Simulation summary

| crystal | system | method | remark | incorporation energy per In dopant from C-type In2O3, with monoclinic ZrO2 as by-product [eV per In] |
|---|---|---|---|---|
| unsupported (101) nanosheet comprising 6 cationic layers of t-ZrO2 (P42/nmc) | indexed on a 3.6 × 3.6 × 5.2 Å cell, bare, doped with 2 In for Zr and 1 O vacancy per 45 Å² cell, dopants in the middle layers | one-shot HSE06 on r2SCAN+rVV10 orbitals and geometries | not checked against measurements; the doped film is only metastable; includes a rearrangement of a face | 0.624 |